Computed values

With r²SCAN+rVV10, we obtain for the (10-1) Li3Al3SiTe4Se4 surface in P2 a γ_surf of 0.6 J/m².